Simulation summary

When InSbS3 (Pnma) is calculated with HSE06, the calculated band gap is 2.13 eV. When Ca3(BO3)2 (No. 58) is calculated with HSE06, the calculated band gap is 6.20 eV. When Sr9Cd4Bi8Te (Pbam) is calculated with HSE06, the calculated band gap is 0.20 eV. When SnF3 (No. 132) is calculated with HSE06, the calculated band gap is 4.04 eV. When TlBiO2 (No. 99) is calculated with HSE06, the calculated band gap is 2.14 eV. When Li3O(NO3) (P63/mmc) is calculated with r2SCAN+rVV10, the calculated band gap is 0.83 eV. When Al2BiP (No. 122) is calculated with DD-r2SCANH with spin-orbit coupling, the calculated band gap is 1.30 eV. We ran HSE06 on NiGeS (No. 198) and found that its calculated band gap is 0.25 eV. We ran DD-RSH-CAM with spin-orbit coupling on NaCuAl2Te4 (No. 31) and found that its calculated band gap is 2.08 eV. We ran HSE06 on La5Bi3O8Se4 (No. 38) and found that its calculated band gap is 2.89 eV. When CsSbTe4 (No. 14) is calculated with HSE06, the calculated band gap is 1.35 eV. We ran HSE06 on CrS (Cccm) and found that its calculated band gap is 2.43 eV. When MgZnS2 (Pmn21) is calculated with HSE06, the calculated band gap is 3.85 eV. We ran HSE06 on LiGaGe2Si5As2 (P1) and found that its calculated band gap is 1.24 eV. We ran G0W0 with spin-orbit coupling on BeTe (P63mc) and found that its calculated band gap is 3.16 eV. Experimentally, BeTe (zinc blende, F-43m) has a band gap of 2.8 eV (300 K, indirect, optical reflection). We ran r2SCANh on alpha-GeTe (No. 160) and found that its calculated band gap is 0.84 eV. Experimentally, it has an optical gap of 0.8 eV (crystalline, approximate absorption edge, probably Burstein-shifted above the true gap).